Simulation summary

formula  case  method  remark  trap level Et − Ev (+1/0) [eV]  trap depth Ec − Et (+1/0) [eV]  trap level Et − Ev (0/-1) [eV]  trap depth Ec − Et (0/-1) [eV]  trap level Et − Ev (+1/-1) [eV]  trap depth Ec − Et (+1/-1) [eV]
a-GeO₂  As_Ge defect, arithmetic mean over sites  DFT-HSE06  this method failed its lab check; a learned potential made the glass  3.98  1.25  3.02  2.21  3.50  1.73